Calculated properties

Within DFT-r2SCAN, orthorhombic Sc2NbB5 in Cmcm, no. 63 is found to have a ΔHf of -0.88 eV/atom.
Cu2MgSnS4 in I-42m was studied in Boltzmann equation in r2SCAN, where its fractional contribution of intermode tunnelling to κph at T = 300 K from the phonon Boltzmann equation in r2SCAN equals 2.47 %, its lattice thermal conductivity anisotropy ratio κ_max/κ_min at 300 K (BTE, r2SCAN) equals 1.12, its 300 K lattice thermal conductivity (LTC) in the lowest-κ direction from r2SCAN Boltzmann transport calculations equals 5.37 W/m·K, its mean relative spectral width of the phonon modes at 300 K from Boltzmann transport theory at the r²SCAN level equals 3.36 % and its directionally averaged lattice contribution to the thermal conductivity at 300 K (DFT, r2SCAN) equals 5.8 W/m·K.